First-principles data

Calculations on a Zn atom (bonded to 4 O; 3.32 Å from the defect) at interstitial H (charge -1; as a hydroxyl; nearest metals Zn at 2.6 Å, In at 2.7 Å, In at 2.7 Å, In at 2.7 Å and In at 2.9 Å) in InGaZnO4 quenched into the amorphous state at 270 K ps⁻¹ with LAK on r2SCAN geometries (remark: such values missed their lab check; a learned potential made the glass; it may ionize in a larger cell; metals trap two of the electrons, and in HSE06 such forms are almost never as stable as charge +1) yield a zinc-67 quadrupolar coupling C_Q of -22.8 MHz.